Computed values

otherwise H-terminated Si(001)-2×1, band of the antisymmetric deformation of SnH3 bonded to Ge (2 modes per cell) at the reacting site after the step SnH4(g) → SnH3* + H* (at the two atoms of one dimer (bare Ge and bare Ge)), 2.4 nm² supercell by GGA-PBEsol (remark: not checked against measurements; the product may have lower forms; rough, from few k-points) => sum of the two in-plane components of the infrared intensity per cell 120 km/mol